First-principles data

Within SCAN+rVV10, an atomically thin sheet of ordered W<sub>0.5</sub>Mo<sub>0.5</sub>STe (space group P2/m) (3 layers thick) is found to have a theoretical band gap of 0.49 eV. Al<sub>3</sub>CuNi<sub>3</sub> (space group R3m) was studied in r²SCAN-L (remark: doubtful: it includes the strain energy of another functional's geometry), where its energy of formation equals -0.09 eV per atom. Within r²SCANh, Bi<sub>6</sub>Rh<sub>12</sub>Te<sub>17</sub>Se (space group P1) is found to have a theoretical gap between filled and empty levels of 0.000 eV. The (100) surface of MoSn5 (space group I4/mcm) (10.7 Å film) was studied in HSE06 (remark: doubtful: it includes the strain energy of another functional's geometry), where its surface energy equals 0.81 J/m². Within PET-MAD-S 1.6 (machine-learned potential), the (110) surface of Sc4AgZn (space group P4/mmm) (9.2 Å film) is found to have a surface energy of 1.25 J/m². The I<sub>Te</sub> defect in Pd<sub>2</sub>Te<sub>3</sub> (space group R-3c) (1-in-18 replacement) was studied in HSE06, where its substitution energy equals 0.33 eV. Within GGA-PBEsol, a (10-10)-oriented surface of Co<sub>3</sub>Mn<sub>2</sub>Ge (space group P-3m1) (slab thickness = 10.4 Å) is found to have a net moment of 1.49 μB per atom. Within r²SCAN, TlCoB2O6 (space group R-3) is found to have a lattice constant a of 4.693 Å and a lattice constant c of 15.02 Å. The Bi<sub>Se</sub> defect (site 4 of 4) in ordered In<sub>0.75</sub>Ga<sub>0.25</sub>Te<sub>0.5</sub>Se<sub>0.5</sub> (space group P3m1) (1-in-12 replacement) was studied in r²SCAN+rVV10 (remark: doubtful), where its net spin moment of the cell equals 0.488 μB and its largest spin moment on one atom equals 0.081 μB. Within r²SCAN, the (0001) surface of Y2Pd6B (space group R-3m) (13.9 Å film) is found to have a work function of 4.31 eV. Within r²SCAN+rVV10, the Au<sub>Ir</sub> defect in IrCa<sub>4</sub> (space group Pm-3m) (1-in-8 replacement) is found to have a density of states within about 0.4 eV of the Fermi level of 0.613 states/eV per atom. ordered YIn<sub>0.2</sub>Al<sub>0.8</sub> (space group P4/mmm) was studied in PET-OMAD-S (machine-learned potential) (remark: without LO-TO splitting), where its top optical phonon equals 236 cm⁻¹. Within HSE03, HfSn2S2Te2Se2 (space group Cm) is found to have a theoretical band gap of 0.00 eV. Within GGA-PBEsol, Ta substituting for Pd in kotulskite (PdTe) (space group P63/mmc) (1 in 16) is found to have a density of states within about 0.4 eV of the Fermi level of 0.556 states/eV per atom. Within HSE06, the Pd<sub>Pt</sub> defect in PtBaGe<sub>3</sub> (space group I4mm) (1-in-5 replacement) is found to have a substitution energy of 0.38 eV. Within HISS, a (110)-oriented surface of VN (space group I4<sub>1</sub>md) (slab thickness = 5.6 Å) (remark: doubtful: it includes the strain energy of another functional's geometry) is found to have a surface energy of 3.35 J/m². Within PBEsol+D3(BJ), a (11-20)-oriented surface of LiCl (space group P6<sub>3</sub>/mmc) (slab thickness = 10.6 Å) is found to have a theoretical smallest direct gap of 5.965 eV. As measured, bulk LiCl (rock salt, Fm-3m) has a band gap of 9.4 eV (mostly low-temperature values). Within GGA-PBEsol, a (100)-oriented surface of NiPt<sub>2</sub>Mg (space group I4/mmm) (slab thickness = 5.9 Å) is found to have a density of states within about 0.2 eV of the Fermi level of 0.994 states/eV per atom, a spin polarisation near the Fermi level of -29.81 % and a largest spin moment on one atom of 0.609 μB. Within r²SCAN+rVV10, Mo2V2Se7Te (space group Cm) is found to have a density of states within about 0.4 eV of the Fermi level of 0.161 states/eV per atom, a spin polarisation near the Fermi level of 2.81 % and a largest spin moment on one atom of 1.210 μB. A (001)-oriented surface of Pd<sub>4</sub>ScAs<sub>2</sub> (space group P4<sub>2</sub>/mnm) (slab thickness = 8.0 Å) was studied in r²SCAN, where its mean distance to the nearest neighbour equals 2.515 Å, its distance between the film's outermost nuclei equals 6.241 Å and its shortest distance between two atoms equals 2.448 Å. Within vdW-DF3-opt1, a (101)-oriented surface of NiNb<sub>2</sub> (space group I4/mcm) (slab thickness = 11.4 Å) is found to have a work function of 4.34 eV. Within HSE06, the Pb<sub>Al</sub> defect in AlInScN<sub>3</sub> (space group P2/m) (1-in-4 replacement) (remark: doubtful: it includes the strain energy of another functional's geometry) is found to have a substitution energy of 5.36 eV. The Fe<sub>Ag</sub> defect in hcp Ag (1-in-36 replacement) was studied in r²SCAN (remark: doubtful), where its net spin moment of the cell equals 3.542 μB. Within HSE06, Cs2RuCl6 (space group Fm-3m) is found to have a net moment of 0.22 μB per atom.